Crystal, Symmetry, Theory, Electronic density of states near the Fermi level (within about 0.4 eV) [states/eV per atom]
ordered Ge0.875Si0.125, #146, r2SCAN, 0.138